First-principles data

crystal, space group, case, theory, remark, result
rock-salt HfN, Fm-3m, +1.6% axial strain along [111] at fixed cross-section, optB88-vdW, -, "density of states within about 0.2 eV of the Fermi level 0.313 states/eV per atom; mean Fermi velocity 10.44 10⁵ m/s; energy relative to the unstrained cell 3.865 meV/atom; uniaxial stress, positive in tension 6.593 GPa"
HgI2Cl, P1, -, HSE06+D3, -, calculated band gap 2.92 eV
TiPd2Zn, I4/mmm, -, r2SCAN, -, density of states within about 0.4 eV of the Fermi level 0.719 states/eV per atom; shear modulus (Hill average) 60.11 GPa; Young's modulus (Hill average) 161.6 GPa; highest zone-centre vibration of the computed cell 270.5 cm⁻¹; Poisson's ratio (Hill average) 0.344
LiVSeS2, Cm, -, PBEsol, doubtful: it relaxed to a cell whose proportions differ from the given one's by over 8%, highest zone-centre vibration of the computed cell 508.3 cm⁻¹; energy of mixing from LiVSe3 and LiVS3 in the Cm structure -12.18 meV/atom
PdAu7, Fm-3m, -, r2SCAN, -, resistivity at 300 K 3.5 μΩ cm
ordered Ba1.5Sr0.5SnTe3, Cm, -, PBEsol, -, formation energy -1.24 eV/atom
Ga4AlAsP4, R3m, -, SOGGA, -, calculated band gap 1.19 eV
ordered CdSnS1.5Se0.5, R3m, lattice fixed to that of Pb2Sn2S3Se, TPSSh, -, calculated band gap 0.77 eV